PBEsol ΔSCF on HSE06 geometries predicts that an O atom (bonded to 1 Si at 1.64 Å and 2 Zr at 2.13 to 2.23 Å; 4.9 Å from the defect's centre; 0.1 Å into the amorphous ZrO2 from the interface) at an O vacancy (charge +1; spin moment 1 μB; 2.8 Å into the amorphous ZrO2 from the interface) in a stack of amorphous ZrO2 on an amorphous SiO2 substrate (remark: atoms' shifts narrowly missed their lab check; one small model of the interface; includes a wider rearrangement of the stack; atoms move off their sites) has an initial-state contribution to the O 1s core-level shift relative to the mean line position inside defect-free amorphous ZrO2 of 0.41 eV and a screening contribution to the O 1s binding-energy shift with respect to the average inside the a-ZrO2 without the defect of 0.55 eV.